DFT results

According to PBEsol on rescaled r²SCAN geometries, one additional Cl atom incorporated in an amorphous TaC matrix (mean over sampled cells, zero-point vibrations neglected) (remark: not checked against measurements; a site's energy may be too low, if the glass itself settled; a most stable site has a host atom moved to another place, and a lower one may have been missed; an unconverged hop may be higher; leaves out a cell with no converged saddle; for H in metallic glasses such barriers are mostly above the measured ones; a learned potential made the glass) has an energy barrier to diffusion E_diff of 4.11 eV.
At the r²SCAN ΔSCF on r²SCAN+rVV10 geometries level, an O atom (in CHO2; bonded to C, and to La of the surface; accepting an H bond from O) of the adsorbed product of the step OH* + HCOOH → O2CH* + H2O on hexagonal La2O3(0001) hydroxylated to 10.0 OH groups/nm² (surface coverage 0.83 nm⁻²) (remark: its lab check passed, but had no case like this; one of several forms of this termination; the surface is metastable, as it has a lower form; the product may have lower forms; a little less sure, as it converged slowly) shows a binding energy Eb of the oxygen 1s level with respect to the vacuum level of the surface without adsorbates (calibrated to one measured line) of 535.90 eV.
At the r²SCAN+rVV10//rev-vdW-DF2 level, AlI3* → AlI2* + I* on Al-precovered Al/Co-terminated CoAl(110) (14.3 Al/nm²) (surface cell area 0.91 nm²) (remark: the same calculation in rev-vdW-DF2 missed its lab check on clean surfaces' barriers; the slab's lower magnetic state isn't used) shows an ETS − EIS, with the adsorbed reactant as initial state of 0.11 eV, a transition-state energy referenced to the vapor-phase reactant of -2.63 eV and a difference in gas-referenced transition-state energy between the covered and clean surfaces (covered − clean) of 1.08 eV.
According to r²SCAN + one-dimensional multiphonon theory with HSE06 coupling, N on O's site in HfZrO4 (space group Pc) (on the O site with 2 Hf + 1 Zr neighbours at a mean 2.11 Å, net spin 1 μB at charge +2 and 0 μB at charge +1, in a metastable form at charge +2) (remark: other routes probably dominate; such values missed their lab check badly, and real capture can be far faster) has an electron capture cross section by direct multiphonon emission at 300 K for the defect in charge state +2 of 2.4e-24 cm².
At the r²SCAN+rVV10 level, Ga-doped antipolar orthorhombic Pbca Hf0.25Zr0.75O2 with 12.5% Ga on the cation sites and 3.12% charge-compensating O vacancies on the O sites (0 GPa, Zr21Hf7Ga4O62 quasirandom supercell, single configuration) (remark: not checked against measurements) shows a shortest edge length of the pseudo-cubic unit cell of 5.030 Å, a median of the three pseudocubic lattice parameters of 5.062 Å and a length of the longest pseudocubic cell edge of 5.187 Å.
According to PBEsol on r²SCAN+rVV10 geometries, a free-standing α-Al2O3(0001) slab (corundum, R-3c) with 7 cation layers (1 substitutional Sc on Al sites per 78 Å² cell, first cation layer, no adsorbates, 2×2 in-plane supercell, hkl relative to a 4.8 Å × 4.8 Å × 13.0 Å cell) (remark: not checked against measurements) has a solution energy (taking up bixbyite Sc2O3 and giving off corundum) of 0.339 eV per Sc and a dopant-induced shift in the vacuum-level step ΔE_vac (dopant side minus far side) of -0.88 eV.
According to optB88-vdW//rev-vdW-DF2, the reaction RuOF4* → RuOF3* + F* on Ru(0001) precovered with 9.8 O per nm² (1.02 nm² cell) (remark: the same calculation in rev-vdW-DF2 missed its lab check on clean surfaces' barriers; the barrier may be too high, as the path starts above the reactants' lowest state; the layer rearranges into a higher form than its reference, and a lower one may exist; the path may rise further; only an estimate, as no saddle converged) has a transition-state energy referenced to the vapor-phase reactant of -1.29 eV.
At the BEEF-vdW on rescaled rev-vdW-DF2 geometries level, substitutional Sb on one Al site 2.9 Å below the Al-terminated NiAl(100) surface (remark: the same calculation in rev-vdW-DF2 missed its lab check on pure metals) shows a segregation energy ΔE_seg referenced to a like site 5.7 Å beneath the surface (negative values favour this site) of -0.06 eV.
According to r²SCAN + transition-state theory with a kT/h prefactor, a near-interface O vacancy in the Al-doped HfO2/SiO2/Si(001) gate stack (0.8 Å into the amorphous SiO2 from interface 2, the first interface of SiO2 with HfO2, total charge +1, reaction: among the atoms of Si-H-Si, a step that breaks Si-H, O-Si and Hf-O and forms Si-Si, O-Hf, O-Hf, O-H, O-Hf and O-Al) (remark: one path at one site in one model; a more direct path may be much lower; the start differs between HSE06 and r2SCAN; not checked against measurements) has a log10(k_forward [s⁻¹]), ZPE included, at 125 °C of -10.1 and a log10(k_forward [s⁻¹]), ZPE included, at 400 °C of -0.5.
According to PBEsol on rescaled r²SCAN geometries, the defect pair formed by two off-centre O-on-Ni substitutionals in NiSi (nickel monosilicide) (space group Pnma, no. 62) (MnP-type, 96-site supercell, r = 2.80 Å (lattice-site spacing 3.34 Å), sharing 1 host neighbour(s), 3 Si neighbours per O) (remark: not checked against measurements; may include binding to the vacancy beside O) has an E_bind (> 0 attractive, < 0 repulsive) of -0.414 eV.
According to RPBE, a single Ag adatom on 3% biaxially tensile-strained Al(111) (remark: not checked against measurements) has a minimum activation energy for surface diffusion by hopping of 0.072 eV and an Ea (exchange mechanism, adatom with surface atom) of 0.411 eV.
According to transition-state theory with Eckart tunneling on r²SCAN-D4//ωB97X-D3(BJ), the protolytic elimination of HCl from Mo(CH3O)Cl4 + CH3OH to form Mo(CH3O)2Cl3 in the gas phase (remark: the same calculation in ωB97M-V missed its lab check on rates; overstated, as the saddle lies below the reactants) has a common logarithm of the high-pressure limiting rate coefficient in cm³ molecule⁻¹ s⁻¹ at 100 °C of -11.8, a common logarithm of the high-pressure limiting rate coefficient in cm³ molecule⁻¹ s⁻¹ at 200 °C of -12.5, a common logarithm of the high-pressure limiting rate coefficient in cm³ molecule⁻¹ s⁻¹ at 300 °C of -12.9 and a common logarithm of the high-pressure limiting rate coefficient in cm³ molecule⁻¹ s⁻¹ at 400 °C of -13.1.